Simulation summary

formula	symmetry	system	functional	result	observed
LaCdPO	#166	on the lattice of LaZnPO	r2SCAN	theoretical smallest direct gap 1.672 eV	-
GeSe2	#43	+5.4% shear strain between [100] and [010]	r2SCAN0	theoretical smallest direct gap 3.383 eV	unstrained GeSe2 (P21/c): band gap 2.5 eV (crystalline)
Li2TeCl6	#162	+4.5% uniaxial strain along [1-100], other dimensions held	HSE06+D3	theoretical smallest direct gap 3.520 eV; energy relative to the unstrained cell 5.056 meV/atom; uniaxial stress, positive in tension 1.512 GPa	-
W2CrSe4Te2	#156	+0.75% biaxial strain in the (0001) plane	r2SCAN+rVV10	theoretical smallest direct gap 0.677 eV	-
Cs2Cu2ZrTe4	C222	-1.5% biaxial strain in the (001) plane	WC	theoretical smallest direct gap 1.613 eV	-
Cd7Se3Te4	R3m	-	HSE06	theoretical smallest direct gap 0.996 eV	-
Cu4Ge2TeSSe4	#8	-	HSE06	theoretical smallest direct gap 0.941 eV	-
BrF5	#36	-	LDA	theoretical smallest direct gap 3.983 eV	-